Computed values

We ran DFT (PBEsol) on NaICl2 in P6_3/mmc, hexagonal and found that its enthalpy of formation is -1.09 eV/atom.
We ran MACE-MPA-0 (machine-learned potential) on Sn2CdTe3 in I4/mmm, tetragonal and found that its V/N is 31.5 Å³ per atom.